Calculated properties

According to r2SCAN, BiReO4 (space group Cmcm) has an E_form of -1.58 eV/atom.
At the r2SCAN level, Mg₂Sc (space group P-3m1) shows a V/N of 23.7 Å3/atom.
According to PBEsol, with faces that a learned potential relaxed and DFT didn't, IrLaCs₃O₆ (space group R-3c) has an E_f (5 nm NP, from slabs relaxed by MLIP, not DFT) of -1.652 eV/atom.
At the HSE06 level, TiHfCa₂O₆ (space group R-3) shows a calculated band gap E_g of 5.32 eV.
At the the RPA on formation and cohesion (on r2SCAN's orbitals) level, ThYN₂ (space group R-3m) shows a compound formation energy from RPA total energies of -1.66 eV/atom.
According to derived from HSE06, and from the study of self-trapping (r2SCAN, with the carrier's self-interaction removed), with any spin-orbit correction, KVO₃ (potassium vanadium trioxide) (space group Pbcm) has a calculated energy gap, corrected for any spin-orbit coupling, minus the depth of the self-trapped electron state below the CBM of 2.98 eV.
At the r2SCAN+rVV10 level, a (100)-oriented Ga₂MgTe₄ surface (space group I-4) shows a γ_surf of 0.54 J/m^2.
At the r2SCAN level, Li2Pt8Cu5 (space group P2/m) shows a net magnetic moment μ of 0.00 Bohr magnetons per atom.
At the r2SCAN level, AuLi₃ (space group Fm-3m) shows a shear elastic modulus of 10 GPa and a Young's modulus of 27 GPa.
At the r2SCAN level, VTi₃O₄ (space group Pm-3n) shows a net magnetic moment μ of 0.07 Bohr magnetons per atom.
At the r2SCAN level, a (111)-oriented ZnCa₂Li₂GeAs₄ surface (space group C2/m) shows a γ_surf of 0.62 J/m^2.
At the r2SCAN level, GaCo₂Dy₆ (space group Immm) shows a shear elastic modulus of 30 GPa and a Young's modulus of 76 GPa.
According to r2SCAN, AmF2 (space group Pnma) has a density of 10.15 g/cm³, a decomposition energy (negative if stable) of -33 meV/atom and an energy of cohesion of 5.12 eV/atom.
According to r2SCAN, WNaO₃ (space group R-3c) has a bulk modulus B_0 of 152 GPa.
At the r2SCAN level, BaLa2O4 (space group Pnma) shows an effective mass of electrons of 0.89 m_e.
According to r2SCAN, HgTiO₃ (mercury titanate) (space group C2/m) has a density of 7.11 g/cm³ and an energy of cohesion of 4.87 eV/atom.
According to r2SCAN+rVV10, against HSE06's band edges, Se replacing Br (Se_Br) in Li₂PdBr₄ (lithium tetrabromopalladate) (space group Cmce) has a donor ionization energy ΔE_D from the conduction band edge of 1.80 eV, an E_A − E_V of the dopant of 1.53 eV and a trap depth of the deepest defect level, relative to the nearest band edge of 0.74 eV.
According to HSE06, β-tricadmium tellurate has a calculated band gap E_g of 2.47 eV.
According to r2SCAN, Ir₂Co₁₃ (space group P-1) has an E_form of 0.02 eV/atom.
According to r2SCAN+rVV10, BaLa8 (space group I4/mmm) has a net magnetic moment μ of 0.00 Bohr magnetons per atom.
At the r2SCAN+rVV10 level, Ti₆S₇ (space group Pmm2) shows a density of 4.22 g/cm³, an energy of cohesion of 5.52 eV/atom and a DOS at the Fermi level of 0.129 per eV per atom.
According to r2SCAN, InZnAgO₃ (space group R3m) has a density of 6.76 g/cm³, a decomposition energy (negative if stable) of -3 meV/atom and an energy of cohesion of 3.90 eV/atom.
According to a search for surface states (r2SCAN), AlIn₂P₃ (space group Imm2) (remark: may differ on a face or cut of like energy) has a calculated combined extension of occupied and unoccupied surface states into the gap of 0.19 eV, a calculated in-gap extent of occupied surface states above the bulk VBM of 0.00 eV and a calculated energy depth to which empty surface states extend into the bandgap of 0.19 eV.
At the r2SCAN level, SnNi₆W (space group P-3m1) shows a bulk modulus B_0 of 216 GPa.